{"compound": "Ti2RuAl3", "space_group": "P63/mmc, #194", "system": "neutral vacancy on the titanium sublattice, 36-atom cell, from the pure elements", "method": "DFT-HSE06", "remark": "doubtful: it includes the strain energy of another functional's geometry", "formation enthalpy [eV]": 2.45}
{"compound": "MoAl5", "space_group": "C2/c, #15", "system": "silver atom occupying an aluminum lattice site (next to 10 Al and 2 Mo), 1 in 30", "method": "HISS+SOC", "mean density of states in a window of roughly ±0.4 eV centred on E_F [states/eV per atom]": 0.142}
{"compound": "Ir8Rh2Co", "space_group": "C2/m, #12", "method": "MACE-MPA-0 (machine-learned potential)", "remark": "without LO-TO splitting", "highest Γ-point phonon frequency [cm⁻¹]": 204}
{"compound": "MgTi2O4", "space_group": "I41/amd, #141", "system": "cadmium atom occupying a titanium lattice site, 1 in 8", "method": "DFT-r2SCAN", "mean density of states in a window of roughly ±0.4 eV centred on E_F [states/eV per atom]": 0.264, "electron spin polarization in an energy window around E_F [%]": 78.08, "net spin magnetization integrated over the cell [Bohr magnetons]": 5.999, "highest spin magnetic moment among all atomic sites [Bohr magnetons]": 0.827}
{"compound": "ordered Hf0.75Ti0.25P", "space_group": "P3m1, #156", "method": "r²SCAN-L", "mean density of states in a window of roughly ±0.2 eV centred on E_F [states/eV per atom]": 0.313}
{"compound": "Pd12In3Sn", "space_group": "P4/mmm, #123", "method": "DFT-PBEsol", "mean density of states in a window of roughly ±0.4 eV centred on E_F [states/eV per atom]": 0.718}
{"compound": "Cd3Hg4STe6", "space_group": "Cm, #8", "system": "lithium atom occupying a mercury lattice site (site 4 of 4), 25% Li", "method": "DFT-r2SCAN", "lattice parameter a [angstrom]": 15.07, "b-axis lattice constant [angstrom]": 4.414, "c lattice constant [angstrom]": 13.96, "average distance from the impurity site to the 4 nearest atoms [angstrom]": 2.748, "relative change in mean atomic volume [%]": -2.604}
{"compound": "(100) BaInAlTe4 surface", "space_group": "P4/nbm, #125", "system": "12.8 Å film", "method": "DFT-PBEsol", "surface energy γ [J m-2]": 0.22}